First-principles data

1. Tl2NbCl6 (I4/mmm): r2SCAN+rVV10 shifted to the HSE06 gap refractive index at 589 nm (across c) 2.09, refractive index at 589 nm (along c) 2.19
2. O6SrTeZr (P-31c, #163): r2SCAN shifted to the HSE06 gap refractive index at 589 nm (across c) 1.89, refractive index at 589 nm (along c) 1.78
3. Ba3HfNb4O15 (barium hafnium niobium oxide) (P4bm, #100): r2SCAN shifted to the HSE06 gap refractive index at 589 nm (across c) 2.22, refractive index at 589 nm (along c) 2.20
4. Ba2SrPoO6 (R-3): r2SCAN shifted to the HSE06 gap refractive index at 589 nm (across c) 2.00, refractive index at 589 nm (along c) 1.98
5. C12H7BrCl2O3S (P-1, #2): r2SCAN+rVV10 shifted to the HSE06 gap refractive index at 589 nm (at 48° from a) 1.67, refractive index at 589 nm (at 42° from a) 1.92, refractive index at 589 nm (at 23° from c) 1.97
6. MnSeO4·H2O (C2/c): r2SCAN+U shifted to the HSE06 gap refractive index at 589 nm (at 53° from c) 1.68, refractive index at 589 nm (along b) 1.72, refractive index at 589 nm (at 27° from a) 1.78
7. C9H7CrNO3 (P-1): r2SCAN+rVV10 shifted to the HSE06 gap refractive index at 589 nm (nearly perpendicular to the ab plane) 1.92, refractive index at 589 nm (at 14° from b) 2.00, refractive index at 589 nm (at 34° from a) 2.10
8. NaTlBr2 (R-3m): r2SCAN+rVV10 shifted to the HSE06 gap refractive index at 589 nm (across c) 2.03, refractive index at 589 nm (along c) 2.11
9. Ba2F2O2 (C2/m, #12): r2SCAN shifted to the HSE06 gap refractive index at 589 nm (at 36° from c) 1.65, refractive index at 589 nm (along b) 1.66, refractive index at 589 nm (at 30° from a) 1.73
10. Br2I2Ta (Immm, #71): r2SCAN+rVV10 shifted to the HSE06 gap refractive index at 589 nm (along a) 2.91, refractive index at 589 nm (along b) 2.82, refractive index at 589 nm (along c) 2.60
11. Na4Bi3InS8 (R-3m): r2SCAN shifted to the HSE06 gap refractive index at 589 nm (across c) 3.14, refractive index at 589 nm (along c) 2.83
12. La2ScCrSe6 (lanthanum scandium chromium selenide) (P21/c, #14): r2SCAN shifted to the HSE06 gap refractive index at 589 nm (at 60° from a) 3.22, refractive index at 589 nm (along b) 3.28, refractive index at 589 nm (at 26° from c) 3.39